Calculated properties

r2SCAN-L run on Al4 N1 P3 (#160) finished: theoretical widest DOS gap near the Fermi level E_F = 0.704 eV, theoretical energy separation between the highest filled and lowest empty states = 0.704 eV
PET-OMat-S (machine-learned potential) run on Sr4Ag (Fdd2) finished: enthalpy of formation = -0.09 eV atom⁻¹
SCAN+rVV10 run on In2GaSe3 (C2/m), neutral Ga-on-In antisite (next to 1 In and 3 Se), 36-atom cell, from the pure elements (remark: doubtful: it includes the strain energy of another functional's geometry) finished: E_f = 0.08 eV
DFT (LDA) run on (112̄0)-oriented Ge4 S2 Se3 Sn1 surface (#160), t_film = 7.8 Å (remark: doubtful: it includes the strain energy of another functional's geometry) finished: surface energy γ = 0.41 J m⁻²